DFT results

Q: What does r2SCAN + spin-orbit coupling give for n-type conduction in P4ON6 (Pnnm, no. 58)?
A: The Seebeck coefficient at 600 K and a carrier concentration of 1e+18 cm⁻³ is -643 μV/K, the Seebeck coefficient at 600 K and a carrier concentration of 1e+19 cm⁻³ is -445 μV/K, the Seebeck coefficient at 600 K and a carrier concentration of 1e+20 cm⁻³ is -250 μV/K and the Seebeck coefficient at 600 K and a carrier concentration of 1e+21 cm⁻³ is -86 μV/K.